First-principles data

Q: What does revPBE+D3 give for ordered Ge$_{0.5}$Si$_{0.5}$O$_2$ (space group No. 4) (remark: doubtful: it includes the strain energy of another functional's geometry)?
A: The formation energy from the elements is -2.0 eV atom⁻¹.